Simulation summary

Fe₅Ni₂ZnSb₁₆ [P2/m] / r²SCAN / K0 71 GPa
RhRuO₄ [Cmmm] / r²SCAN / K0 271 GPa
SrSbF5 [Pbcm] / r2SCAN+rVV10 / K0 46 GPa
NbSn [P6₃/mmc] / r²SCAN / K0 113 GPa
Cu₆CdO₈ [Fm-3m] / r²SCAN / K0 146 GPa
BaSeF6 [R-3m] / r2SCAN+rVV10 / K0 61 GPa
ZrNbGe [I4/mmm] / r²SCAN / K0 152 GPa
Li₂PtSb [F-43m] / r2SCAN+rVV10 / K0 92 GPa
K₂PtTe₂ [Immm] / r²SCAN / K0 26 GPa
SmAg4Cd [F-43m] / r²SCAN / K0 89 GPa
Nb₈Re [I4/mmm] / r²SCAN / K0 191 GPa
MgNiSiO₄ olivine / r2SCAN+U+rVV10 / K0 153 GPa
Ca₂Bi₂Se₅ [P-3m1] / r2SCAN+rVV10 / K0 38 GPa
CdCo₁₅(CO₃)₁₆ [R-3] / r2SCAN+U / K0 131 GPa
Mn₂FeB₂ [P4/mbm] / r²SCAN / K0 222 GPa
AuSn2 [Pbca] / r2SCAN+rVV10 / K0 74 GPa
Cs2Au2SnS4 [Fddd] / r2SCAN+rVV10 / K0 20 GPa
AgHg₂InSe₄ [I-42m] / r²SCAN / K0 50 GPa
NiAs-type IrSb / r2SCAN+rVV10 / K0 185 GPa
Hf₄ZnIn₁₀Al [P4mm] / r2SCAN+rVV10 / K0 94 GPa
Ba₇La₁₆Cu₄CoPt₄O₄₀ [P1] / r2SCAN+U / K0 116 GPa
Sc₅NbN₆ [C2/m] / r²SCAN / K0 233 GPa
Ta24W7Bi [Fm-3m] / r²SCAN / K0 219 GPa
SnTe₃O₈ [Ia-3] / r²SCAN / K0 33 GPa